1. (100) aluminium nitride surface [Fm-3m]: r2SCAN meta-GGA ionization energy 4.86 eV; vs experiment: AlN (P63mc): ionisation energy = 9.5 eV (air-exposed epitaxial film, unchanged after sputter and anneal, synchrotron ARUPS)